Calculated properties

Ir atom occupying an Ru site in amorphous Ru<sub>70</sub>Ta<sub>30</sub>, average over sites | PBEsol on r2SCAN geometries (remark: the same calculation in r2SCAN missed its lab check; a learned potential made the glass; sites were chosen for an easy hop of the host's atom) | ΔE<sub>a</sub> vs Ru self-diffusion, vacancy hop (barrier difference − binding) -0.01 eV
W on Ru's site in amorphous Ru50Zr50, mean over sites | RPBE on r2SCAN geometries (remark: the same calculation in r2SCAN missed its lab check; a learned potential made the glass; some hops differ from the host atom's; sites were chosen for an easy hop of the host's atom) | ΔE<sub>a</sub> vs Ru self-diffusion, vacancy hop (barrier difference − binding) 0.65 eV
Y atom occupying an Ru site in amorphous Ru<sub>50</sub>Ta<sub>50</sub>, average over sites | RPBE on r2SCAN geometries (remark: the same calculation in r2SCAN missed its lab check; a learned potential made the glass; some hops end in hardly any well; only 2 sites gave a value; sites were chosen for an easy hop of the host's atom) | ΔE<sub>a</sub> vs Ru self-diffusion, vacancy hop (barrier difference − binding) -1.53 eV
In atom occupying an Ru site in amorphous Ru<sub>50</sub>Ta<sub>50</sub>, average over sites | PBEsol on r2SCAN geometries (remark: the same calculation in r2SCAN missed its lab check; a learned potential made the glass; only 1 site gave a value; sites were chosen for an easy hop of the host's atom) | ΔE<sub>a</sub> vs Ru self-diffusion, vacancy hop (barrier difference − binding) -0.81 eV
Cu atom occupying an Ru site in amorphous Ru<sub>70</sub>Ta<sub>30</sub>, average over sites | r²SCAN (remark: this method missed its lab check; a learned potential made the glass; sites were chosen for an easy hop of the host's atom) | ΔE<sub>a</sub> vs Ru self-diffusion, vacancy hop (barrier difference − binding) -0.24 eV